DFT results

Crystal  Symmetry  System  Method  Remark  Result  experiment
clean (0001) facet of α-Al2O3  -  etch step CHF3(g) → CF2 (near the surface, with no covalent bond to it) + F (on 1 Al) + H (on 1 O) (CHF3 breaking its C-F bond), lateral cell area of 1.37 nm²  r2SCAN+rVV10  not checked against measurements  activation barrier relative to the adsorbed state 0.61 eV; TS energy relative to separated reactants -0.23 eV; backward reaction barrier 0.03 eV  -
Si-I  -  interstitial K atom (K_{i})  r2SCAN with HSE06 band edges + a hydrogenic model with r2SCAN's band mass  a lower state may be missing  donor level (0/+1) above Ev 1.11 eV; donor level (0/+1) below Ec 0.03 eV  Si (Fd-3m): defect level below the conduction band = 0.073 eV (for K, donor, interstitial, ion-implanted, annealed 620 C), defect level below the conduction band = 0.073 eV (for K, donor, interstitial, implanted, annealed 620 C)
cleavage of the Si–O bond by aqueous NH2O⁻ in the Si(OSiH3)(OH)2-OSiH3 cluster model of SiO2  -  3 added explicit waters, c(etchant) = 1 mol/L, along the associative path  PBE0-D3(BJ)/SMD//B3LYP-D4  this method missed its lab check; the change with temperature is unreliable  lg(k/s⁻¹) per bond from Eyring theory at 80 °C and c(etchant) = 1 mol/L 2.9  -
rutile TiO2 supercell (8 formula units) with 1 Hf substituting for Ti  -  pseudomorphic (110) film on SnO2, Cm symmetry, referred to the ideal rutile axes with a ≤ b  r2SCAN+rVV10  not checked against measurements; functionals give different space groups; for one orientation of the dopants; undoped rutile TiO2 comes out much too soft; includes local shifts around the defects  average polar displacement of Ti along a 0.022 angstrom; mean polar displacement Δ_Ti along b 0.022 angstrom; average polar displacement of Ti along c 0.128 angstrom  -
rhombohedral LiNbO3  No. 161  LiNbO3-type crystal, [10-10] tensile test, cell otherwise free to relax  DFT (r2SCAN)  on a coarse k-mesh that may miss the band edges  band gap at the r2SCAN maximum stress 3.50 eV  -
layered hexagonal (held flat) Ga0.75Sc0.25N with compensating vacancies on 2.08% of the cation sites and compensating vacancies on 2.08% of the N sites  -  stress-free, Ga35Sc12N47 SQS supercell, one configuration  r2SCAN+rVV10  -  average effective coordination number of Ga 3.9; average bond length of Ga 1.978 angstrom; average effective coordination number of Sc 4.4; average bond length of Sc 2.105 angstrom; average effective coordination number of N 3.9; average bond length of N 2.006 angstrom  -
BCl* dissociation to B* and Cl* on the Mo(110) surface  -  -  r2SCAN+rVV10//rev-vdW-DF2  the same calculation in rev-vdW-DF2 missed its lab check  activation barrier relative to the adsorbed reactant 0.32 eV  -
InGaZnO4  P2/m  vacancy of O next to a vacancy of Zn, with its cations ordered, on the O site with 2 Ga + 2 Zn neighbours at a mean 1.99 Å, net spin 0 μB at charge +2 and 1 μB at charge +1, in a metastable form at charge +1  r2SCAN + one-dimensional multiphonon theory with HSE06 coupling  one charge is never the lowest (negative U); one charge would lose its carrier to a band; from an extrapolated curve; other routes probably dominate; near or past the s-wave limit, so it only shows fast capture; such values missed their lab check badly, and real capture can be far faster  electron capture cross-section σn at room temperature via direct multiphonon emission, defect charge q = +2 before capture 7.7e-17 cm²  -
decomposition of surface-bound CH3CH2CHC to surface-bound CH2CH2CHC and hydrogen adatom on Ru(0001)  -  -  rev-vdW-DF2  not checked against measurements  ΔrE for separately adsorbed species -0.15 eV  -
CoSi2(132) surface  -  structure: fluorite (C1), reconstruction: none, vicinal to: (111), terrace termination: full Si-Co-Si layer, edge termination: second lowest in PBEsol energy at mid-range μ, least coordinated atom: Si (CN 5), composition: stoichiometric  LDA on rescaled PBEsol geometries  not checked against measurements  specific surface energy 2.3 J m⁻²  -
oxidative addition reaction Ru(CH2CHCH2)2 + SiH2Cl2 → RuH(CH2CHCH2)2(SiHCl2) in the gas phase  -  -  PW6B95-D3(BJ)//ωB97X-D3(BJ)  the same calculation in ωB97M-V missed its lab check on activation energies  ΔHTS (298 K, singlet, step 2 of 2, vs. separated reactants) -144.4 kJ/mol  -
gallium-doped Hf0.5Zr0.5O2, antipolar orthorhombic phase (Pbca), 6.25% of cation sites doped, 1.56% of oxygen sites vacant as compensation  -  -2% biaxial strain relative to the polar phase's (001) plane, lowest-energy orientation for this phase, one Hf15Zr15Ga2O63 SQS cell  DFT (r2SCAN)  not checked against measurements  total energy difference with respect to the Pca2_1 ferroelectric film -24.0 meV per formula unit  -
substitution of C4H4NO2⁻ for H2O in aqueous [Fe(H2O)6]³⁺ to form [Fe(C4H5NO2)(OH)(H2O)4]²⁺  -  ligand, in any protonation state: succinimidate  PBE0-D3(BJ)/SMD//B3LYP-D4 with 12 explicit outer waters  the same calculation in ωB97M-V/SMD missed its lab check; the method's mean absolute error on like measurements is 2.2 log units; a structure keeps a stray imaginary mode  log10 K_assoc at T = 25 °C 6.4  -
amorphous SiO2 with 4.1 OH per nm²  -  reaction O-H* + Hf(NMe2)4 → O-Hf(NMe2)3* + HNMe2 (Hf(NMe2)4 = tetrakis(dimethylamido)hafnium) at a full inhibitor layer of (3-aminopropyl)triethoxysilane (bound by APTES + H* → SiC7H18NO2* + C2H6O; 1.4 per nm²), less one molecule per cell,, 1.45 nm² cell, gas at 10 Pa  transition-state theory on optB88-vdW//r2SCAN+rVV10  not checked against measurements; from a constrained structure, not a true saddle; one patch of a glass that a learned potential made; the slab has a lower form; with estimated vibrations  base-10 logarithm of the reverse rate coefficient in s⁻¹ at 250 °C 3.2; log10 of the probability of reaction per gas-surface collision at 250 °C 0.0  -
In-Ga-O in the amorphous phase (In:Ga at. ratio 2:1)  -  Ga atom (bonded to 6 O at 1.91 to 2.12 Å), non-defective cell, melt-quench realization 2  HSE06 on r2SCAN geometries  such values missed their lab check; a learned potential made the glass; the sign means little, as η is near 1  quadrupole interaction constant C_Q of the ⁷¹Ga nucleus 17.5 MHz  -
Lu-doped Pbcn HfO2 (6.25 cat.% Lu) with compensating O vacancies on 1.56% of O sites  -  stress-free, Hf30Lu2O63 SQS supercell, one configuration  r2SCAN+rVV10  -  average Bader charge of Lu 2.22 e; average Bader charge of Hf 2.73 e; average Bader charge of O -1.37 e  -
V_O in W(110)/a-HfO2/W(110)  -  at interface 2, 1.3 Å away from the last atomic plane of the electrode, bonded to 1×Hf and 3×W, 8.8×10¹³ cm⁻²  hybrid DFT (HSE06)  one site in one model  Bader electron transfer from the defect to the electrode 1.07  -
β-Si3N4  -  O-Si pair (O_{N}–Si_{N}), charge -2, on the N site with 3 Si at 1.73 to 1.74 Å, atom: Si with 4 Si at 2.17 to 2.67 Å and 1 N at 2.75 Å, part of the defect  DFT (r2SCAN)  -  ground-state partial charge on silicon from Bader analysis 0.89 e; Si Bader charge variation ΔQ with respect to the perfect lattice -2.19 e  -
corundum-type Ga2O3  -  Ga-site Sb (Sb_{Ga})  DFT (r2SCAN)  this charge state isn't settled  QTAIM charge of the Sb atom with the defect in the +2 charge state 3.09 e; QTAIM charge of the Sb atom with the defect in the 0 charge state 2.05 e  -
monoclinic (P21/c) HfO2 with Al on 6.25% and Si on 3.12% of cation sites and compensating vacancies on 1.56% of O sites  -  stress-free, Hf29Al2SiO63 SQS supercell, one configuration  hybrid DFT (HSE06)  not checked against measurements  smallest pseudocubic lattice constant 5.113 angstrom; median of the three pseudocubic lattice parameters 5.117 angstrom; longest pseudocubic lattice parameter 5.318 angstrom  -
O vacancy holding one H in amorphous In-Ga-Sn-Zn oxide (In:Ga:Sn:Zn = 2:1:1:2)  -  defect charge +1, H bridging Zn and Sn at 1.77 and 1.82 Å respectively, H to nearest O 2.50 Å  DFT (r2SCAN)  a learned potential made the glass; this method's wavenumbers just missed their lab check  harmonic ν_max of H 1644 cm-1; Bader charge of the hydrogen atom -0.45 e  -
amorphous SiBCN with 8% H (modelled as Si28B24N54C8H10)  -  reaction Si-C + H2 → Si-H + H-C of one molecule with one Si-C bond, at one 1.77 Å bond picked for a low transition state and for a low product, with the attacked Si bonded to 2 N and 1 C, and the leaving C to 1 B and 2 Si at angles of 110° and 117° to the bond  r2SCAN+rVV10  this method missed its lab check on reaction energies; the glass is a bond-switching model; other bonds change too; this glass's gap and easiest reactions may be those of defects; the attacked bond doesn't fully break  Gibbs free energy of reaction at 25 °C with each gas at 1 bar -1.44 eV; Gibbs free energy of reaction at 400 °C with each gas at 1 bar -0.91 eV; Gibbs free energy of reaction at 900 °C with each gas at 1 bar -0.19 eV  -
gas-phase DI channel e⁻ + C4H2 → 2e⁻ + CHCCC⁺ + H  -  parent molecule: butadiyne  B2GP-PLYP-D3(BJ)//ωB97X-D3(BJ)  this method's mean absolute error is over its lab check's limit; spin-contaminated  thermochemical threshold Eth(0 K) 15.80 eV  -
Rh(CH2CHCH)(CO)2 adsorbed on Rh(211)  -  -  rev-vdW-DF2  this method missed its lab check  E_f (vs. Rh(s), CH4(g), H2O(g), H2(g)) 3.82 eV  -